DFT results

We ran HSE on the (100) surface of CrRu2 in C2/m (4.6 Å film) (remark: doubtful: it includes the strain energy of another functional's geometry) and found that its surface energy σ is 3.0 J m⁻².

When the (11-20) CaHgO2 surface in R-3m (d_slab = 3.6 Å) is calculated with r2SCAN+SOC (remark: doubtful: it includes the strain energy of another functional's geometry), the surface energy σ is 0.6 J m⁻².

We ran GGA-PBEsol on the (100) surface of GdNi4As2 in P42/mnm (3.6 Å film) and found that its surface energy σ is 1.8 J m⁻².

When the (100) surface of PrCu2Ge2 in I4/mmm (4.1 Å film) is calculated with PBEsol+SOC, the surface energy σ is 1.4 J m⁻².

When the (100) surface of Zr2AuAl2 in P4/mbm (9.8 Å film) is calculated with r²SCAN, the surface energy σ is 1.9 J m⁻².

When the (010) Pd4CuSn surface in C2/m (d_slab = 17.2 Å) is calculated with AM05 (remark: doubtful: it includes the strain energy of another functional's geometry), the surface energy σ is 1.7 J m⁻².

When the (110) Nb2MoNi surface in P4/mmm (d_slab = 6.8 Å) is calculated with r2SCAN+rVV10, the surface energy σ is 2.7 J m⁻².

We ran HSE12s on the (10-10) surface of NiAs-type NbS in P63/mmc (16.9 Å film) (remark: doubtful: it includes the strain energy of another functional's geometry) and found that its surface energy σ is 0.8 J m⁻².